Calculations on Hf4KCN4 (R-3m, rhombohedral) with r²SCAN yield an absorption of a small sphere in water (400 to 700 nm) of 12 μm²/μm³ and an absorption of a small sphere in water (700 to 1350 nm) of 13 μm²/μm³.